A neutral Ca vacancy in CaNi2P2 (I4/mmm) (25-atom cell) was studied in GGA-PBEsol, where its average nearest-neighbor outward relaxation at the defect site equals -0.011 Å and its displacement d_max of the most displaced host atom equals 0.026 Å.

YLu3O6 (R3) was studied in GGA-PBEsol, where its max. Γ phonon freq. (computed cell) equals 620.0 cm^-1.